DFT results

Within r2SCAN+SOC, Co3Cu [P4/mmm] is found to have a magnetic moment per atom of 1.35 Bohr magnetons per atom.